Simulation summary

Q: What does r2SCAN+rVV10 with dielectric-dependent hybrid r2SCAN band edges give for F-43m BeTe(110) on F-43m CdS(110)?
A: The valence band lineup (BeTe measured from CdS) is 1.39 eV.

Q: What does r2SCAN+rVV10 with HSE06 band edges give for CsPbBr₃(010) [Pnma] with a CaP(10-10) [P-62m] overlayer?
A: The valence band lineup (CaP measured from CsPbBr₃) is 0.53 eV.

Task: estimate the hybrid DFT (HSE06) result for F-43m CdTe(110) on F-43m InSb(110).
Answer: valence band lineup (CdTe measured from InSb) -0.76 eV
Experimentally, the interface of InSb with CdTe has a valence band offset of 0.87 eV (in size).

Q: What does hybrid DFT (HSE06) give for AlGaAs₂(112) [P-4m2] [zincblende (110)] with an AlAs(110) [F-43m] overlayer, lattice match 2 (remark: not checked against measurements)?
A: The valence band lineup (AlAs measured from AlGaAs₂) is -0.28 eV and the conduction band lineup (AlAs measured from AlGaAs₂) is -0.07 eV.

Q: What does r2SCAN+rVV10 with dielectric-dependent hybrid r2SCAN band edges give for CuAlTe₂(001) [I-42d] with an AlInAs₂(001) [P-4m2] [zincblende (100)] overlayer, lattice match 4 (remark: not checked against measurements)?
A: The valence band lineup (AlInAs₂ measured from CuAlTe₂) is -0.57 eV and the conduction band lineup (AlInAs₂ measured from CuAlTe₂) is -1.21 eV.

Q: What does r2SCAN+rVV10 with HSE06 band edges give for Ag₂O(100) [Pn-3m] with a BaTiF₆(01-12) [R-3m] overlayer?
A: The valence band lineup (BaTiF₆ measured from Ag₂O) is -4.36 eV and the conduction band lineup (BaTiF₆ measured from Ag₂O) is 1.25 eV.

Task: estimate the r2SCAN+rVV10 with HSE06 band edges result for P21/c LaVO4(011) on I-42d AgAlS2(101).
Answer: valence band lineup (LaVO₄ measured from AgAlS₂) -3.02 eV and conduction band lineup (LaVO₄ measured from AgAlS₂) -1.09 eV

Q: What does r2SCAN+rVV10 with HSE06 band edges give for BaO(100) [Fm-3m] with a ScVO₄(101) [I4₁/amd] overlayer?
A: The valence band lineup (ScVO₄ measured from BaO) is -2.85 eV and the conduction band lineup (ScVO₄ measured from BaO) is -1.94 eV.

Task: estimate the r2SCAN+rVV10 with HSE06 band edges result for P-3m1 SrMg2N2(0001) on Pm-3m KHgF3(100).
Answer: valence band lineup (SrMg₂N₂ measured from KHgF₃) 1.42 eV and conduction band lineup (SrMg₂N₂ measured from KHgF₃) 2.20 eV

Task: estimate the r2SCAN+rVV10 with HSE06 band edges result for BaTiO₃(100) [Amm2] with a GaGeTe(0001) [R-3m] overlayer.
Answer: valence band lineup (GaGeTe measured from BaTiO₃) 2.73 eV and conduction band lineup (GaGeTe measured from BaTiO₃) 0.02 eV

Q: What does r2SCAN+rVV10 with HSE06 band edges give for GeTe(111) [Fm-3m] with a LuVO₄(100) [I4₁/amd] overlayer?
A: The valence band lineup (LuVO₄ measured from GeTe) is -4.27 eV and the conduction band lineup (LuVO₄ measured from GeTe) is -0.13 eV.

Q: What does r2SCAN+rVV10 with HSE06 band edges give for GdAlO₃(100) [Pnma] with a Cs₂SnCl₆(110) [Fm-3m] overlayer (remark: 4f levels left out)?
A: The valence band lineup (Cs₂SnCl₆ measured from GdAlO₃) is -1.01 eV and the conduction band lineup (Cs₂SnCl₆ measured from GdAlO₃) is -3.92 eV.